DFT results

Ti2LaNaO6 [I-42m, no. 121] was studied in DFT (r2SCAN), where its volume per atom equals 11.5 Å^3/atom.

NiMgKO6I [P312, no. 149] (+2.4% biaxial strain in the (0001) plane) was studied in DFT-PBEsol, where its conduction-band effective mass equals 0.73 m_e.

TiSiO4 [F-43m, no. 216] (+1.5% biaxial strain in the (001) plane) was studied in DFT-PBEsol, where its energy relative to the unstrained structure equals 2.385 meV per atom and its mean in-plane stress σ∥ (positive = tensile) equals 1.264 GPa.

hexagonal AlYO3 [P6_3/mmc, no. 194] was studied in HSE06@PBE, where its calculated smallest valence-to-conduction band gap at the same k-point equals 5.742 eV.